Simulation summary

Task: estimate the r2SCAN result for a TaPd3 contact to AlAs(001).
Answer: interface energy 0.43 J/m²

Task: estimate the a dielectric-dependent hybrid + SOC result for β-Al0.25Ga1.75O3/β-AlGaO3 on β-AlGaO3(010).
Answer: electron barrier from the first layer into the second 0.890 eV, calculated first layer's gap 5.470 eV and calculated second layer's gap 6.405 eV

Q: What does dielectric-dependent PBE0 give for an a-Al0.6Hf0.4O1.7/InGaAs2 gate stack (remark: a learned potential made the glass; this method failed its lab check)?
A: The calculated insulator gap is 6.811 eV.

Q: What does r2SCAN give for S incorporated on Ge or Si sites at the boundary between the Ge layer and the underlying Si(001) (1.69×10¹⁴/cm²)?
A: The segregation energy (from the interior of Si) is 0.01 eV, the segregation energy (from the interior of Ge) is -0.09 eV and the partition energy (inside Ge less inside Si) is 0.11 eV.

Task: estimate the dielectric-dependent PBE0 result for amorphous Al0.7Ca0.3O1.35 on 3C-SiC (remark: a learned potential made the glass; this method failed its lab check).
Answer: calculated insulator gap 6.872 eV

Q: What does r2SCAN with HSE06 band edges give for a Pd5B2 contact to GaN(10-10) (remark: this method failed its lab check)?
A: The electron barrier is 0.91 eV and the hole barrier is 2.25 eV.

Q: What does r2SCAN give for a HfB2 contact to ZnO(10-10)?
A: The interface energy is -1.26 J/m².

Task: estimate the r2SCAN+rVV10 result for the Au(111)/ZnO(10−10) interface (remark: this method failed a lab check: a work of adhesion's change between two substrates).
Answer: work of separation 1.24 J/m², work of adhesion (at most twice the metal's surface energy) 1.24 J/m² and contact angle 89 degrees